First-principles data

## Os2P2NCl (Pc)
LDA results
cell length a: 5.566 Å
lattice constant b: 5.598 Å
lattice constant c: 5.592 Å
ρ_calc: 9.978 g/cm3
⟨d_NN⟩: 2.091 Å
β (conventional cell): 110.0 degrees

## MnP-type NiSi (Pnma), Fe-for-Ni substitution, 12.5% Fe substitution
vdW-DF-C09 results
density of states N(E) averaged over approximately E_F ± 0.4 eV: 0.311 states/eV per atom